Simulation summary

When LuRhF₆ (R-3) is calculated with HSE06 (remark: doubtful: it relaxed to a cell whose proportions differ from the given one's by over 8%), the computed smallest direct gap is 4.502 eV, the hole effective mass mh* harmonically averaged over directions is 9.041 m_e, the Hill-averaged shear modulus GH is 22.37 GPa, the VRH-averaged elastic modulus E is 43.12 GPa, the elastic stiffness constant C11 is 40.68 GPa and the elastic stiffness constant C12 is -19.51 GPa. When Al₂LaInSi (I4mm) is calculated with SCAN, the computed VBM–CBM gap is 0.00 eV. We ran HSE06 on Pb₂MgSnS₄ (P2/m) and found that its mean atomic volume is 23.9 Å³/atom. We ran PET-MAD-S 1.6 (machine-learned potential) on ScAlN₂ (Cm) (lattice fixed to that of ScGaN₂) and found that its lowest optical-branch frequency at the BZ center (negative for an imaginary mode) is 154.3 1/cm. When Zr₃TaN (Pm-3m) is calculated with HSE06, the D(E) averaged from about 0.2 eV below to about 0.2 eV above EF is 0.449 states/eV per atom. When Hf2NbGa (P4/mmm) is calculated with HSE06, the D(E) averaged from about 0.2 eV below to about 0.2 eV above EF is 0.772 states/eV per atom and the average vF is 4.373 10⁵ m/s. When RaCaSe₂ (R-3m) is calculated with PBEsol, the computed VBM–CBM gap is 1.77 eV. We ran SG4 on NbTaB₂ (Pmc2₁) and found that its computed VBM–CBM gap is 0.00 eV.